DFT results

DFT-PBE run on VNi3N in Pm-3m finished: ΔHf = 0.10 eV atom⁻¹
DFT-PBE run on In2Ga2S3Se in Pm finished: ΔHf = -0.53 eV atom⁻¹